amorphous InGaZnO₄ quenched at 270 K/ps, In atom (bonded to 6 O at 2.08 to 2.40 Å), defect-free, melt-quenched sample 8; LAK on r2SCAN geometries (remark: such values missed their lab check, which had only other elements; a learned potential made the glass); ¹¹⁵In NMR quadrupolar coupling parameter C_Q 160 MHz